HSE gives a hydrogen–boron defect pair (H_i–B_Si) in 4H-SiC (space group P6_3mc, No. 186) (4H polytype, charge -1, spin 1/2, on the hexagonal site of Si, about C3v symmetry, nucleus: C with 4 Si at 1.88 to 1.89 Å, 3.55 Å from the atom with the most spin, mean of 3 alike) an isotropic ¹³C hyperfine coupling a of 17.5 MHz, an axial ¹³C hyperfine coupling b (A∥ = a + 2b) of 0.23 MHz, a net spin on the atom (in its Voronoi cell) of 0.003 electrons and a net s spin on the atom (in its PAW sphere) of 0.002 electrons.